DFT results

gas-phase oxidative addition Ir(C2H4)Cp + CH3OH → IrH(C2H4)(CH3O)Cp by ωB97M-V//ωB97X-D3(BJ) (remark: this method missed its lab check on activation energies) → ΔH‡ (298 K, singlet path, vs. separated reactants) -9.1 kJ mol⁻¹
surface-bound MoOCl on silicon-terminated tetragonal MoSi₂(112) by detailed balance with unit sticking on r²SCAN+rVV10//rev-vdW-DF2 (remark: the same calculation in rev-vdW-DF2 missed its lab check on binding energies) → common logarithm of the desorption rate coefficient k_des in s⁻¹ at 200 °C -41.7, common logarithm of the desorption rate coefficient k_des in s⁻¹ at 300 °C -31.2, common logarithm of the desorption rate coefficient k_des in s⁻¹ at 400 °C -23.9
polar Pca2₁ Hf₀.₅Zr₀.₅O₂ with cation-site fractions of 12.5% Y and 6.25% W, fully relaxed, single Hf₁₃Zr₁₃Y₄W₂O₆₄ SQS by DFT-HSE06 (remark: not checked against measurements) → BH 178 GPa, polycrystalline shear modulus in the Hill approximation 95 GPa
(2×1)-reconstructed Si(100) carrying one H on every dimer atom, removal of one surface atom as SiH(g), in-plane supercell area: 1.18 nm2 by HSE06//r²SCAN+rVV10 (remark: not checked against measurements; an upper bound) → E_rem, lowest value among the sites found, any ligands sourced from the surface 6.86 eV
bulk t-PbZr₀.₅Ti₀.₅O₃ (P4mm), ordered alloy, stress-free by HSE06 on r²SCAN+rVV10 geometries (remark: not checked against measurements) → theoretical energy gap 3.53 eV
near-interfacial oxygen vacancy in the Si₄O₅N₂/Si(001) system, 0.6 Å deep in the a-Si₄O₅N₂ layer measured from interface 1, bonded to 2 Si by HISS (remark: one site in one model; a metastable level in HSE06; the same calculation in HSE06 missed its lab check) → +2/+1 CTL with respect to the VBM of Si 0.06 eV
Cu2O(100) with 5.6 bridging OH per nm² (a model of copper's native oxide), carrying the product of O-H* + Ru(PhEt)(Et-chd) → O-Ru(PhEt)(Et-chd·H)*, reaction Ru(PhEt)(Et-chd·H)* + H2 → Ru(Et-chd·H)(H2)* + PhEt, 1.43 nm² periodic slab model by optB88-vdW//r²SCAN+rVV10 (remark: not checked against measurements; a lower path may exist; from a constrained structure, not a true saddle) → activation energy from the adsorbed state 0.78 eV, ETS relative to the separated reactants 0.65 eV
Zn,O-codoped wurtzite GaN with 8.33% of the cation sites occupied by Zn and 8.33% of the anion sites by O, fully relaxed, one Ga₄₄Zn₄N₄₄O₄ SQS, lowest unconstrained polarization switching pathway found for 48 f.u. by r²SCAN+rVV10 → volume per cation site at the transition state 23.26 Å3, c/a (TS) 1.644, theoretical energy gap (at the transition state) 1.93 eV